Computed values

Within r2SCAN + T-matrix and Boltzmann transport, a substitutional Y impurity at the Si site in 4H-SiC (4H polytype, quasi-cubic (k) Si site, charge -1, no free-carrier scattering, 1e20 defects/cm³, averaged over directions) (remark: this method missed its lab check on dopants that give free carriers; the defect's scattering is probably a little low) is found to have a lattice thermal conductivity at 300 K (with only the defect's force-constant change) of 200 W/(m K).